Computed values

Within r2SCAN shifted to the HSE06 gap, Bi4MgO8 (space group P1) is found to have a long-wavelength index of refraction of 2.37, an ε_inf of 5.62, a real refractive index (589 nm) of 2.70, a long-wavelength refractive-index anisotropy of 0.186, a birefringence at 589 nm of 0.477 and a direct absorption edge (α = 1 μm⁻¹) of 2.16 eV.